Computed values

Crystal & Case & Theory & Remark & Activation barrier from the separately adsorbed reactants [eV] \\
\hline
the reaction Zn(C2H5)* + H* → Zn* + C2H6* on Mo(110) & - & RPBE//rev-vdW-DF2 & only an estimate, as no saddle converged & 1.54 \\
reaction Ru(dmpd)* + H* → Ru* + Hdmpd* on Ru(10-11) & Hdmpd: 2,4-dimethyl-1,3-pentadiene, dmpd: 2,4-dimethylpentadienyl & rev-vdW-DF2 & this method missed its lab check; close to its periodic image, so may depend on the cell's size; the saddle is only one stage's, and another may be higher; DFT didn't follow the whole path; an earlier saddle may be higher & 1.42 \\